1. WTe$_{2}$ (space group C2/m, monoclinic): r2SCAN+rVV10 electric field gradient (EFG) V$_{zz}$ at tungsten nuclei -17.1 ×10²¹ V/m², η$_{Q}$(W) 0.78